We ran HSE06 with spin-orbit coupling where it matters, at 300 K on tetragonal Zn<sub>2</sub>GeSiAs<sub>4</sub> [I-4] and found that its hole density-of-states effective mass (HSE06) is 0.36 m_0.
We ran HSE06 with spin-orbit coupling where it matters, at 300 K on monoclinic CdSnSbP [Cc] and found that its hole density-of-states effective mass (HSE06) is 0.24 m_0.
When zincblende boron phosphide is calculated with HSE06 with spin-orbit coupling where it matters, at 300 K, the hole density-of-states effective mass (HSE06) is 0.91 m_0.
When kesterite copper magnesium tin selenide is calculated with HSE06 with spin-orbit coupling where it matters, at 300 K, the hole density-of-states effective mass (HSE06) is 1.16 m_0.
When rhombohedral TlHoS<sub>2</sub> [R-3m] is calculated with HSE06 with spin-orbit coupling where it matters, at 300 K (remark: without spin-orbit coupling), the hole density-of-states effective mass (HSE06) is 0.38 m_0.
When monoclinic PbIn<sub>2</sub>S<sub>4</sub> [C2/m] is calculated with HSE06 with spin-orbit coupling where it matters, at 300 K, the hole density-of-states effective mass (HSE06) is 0.63 m_0.
We ran HSE06 with spin-orbit coupling where it matters, at 300 K on tetragonal Ag<sub>2</sub>CuPS<sub>4</sub> [I-4] and found that its hole density-of-states effective mass (HSE06) is 2.03 m_0.
We ran HSE06 with spin-orbit coupling where it matters, at 300 K on tetragonal MgCdSn<sub>2</sub>P<sub>4</sub> [I-4] and found that its hole density-of-states effective mass (HSE06) is 0.68 m_0.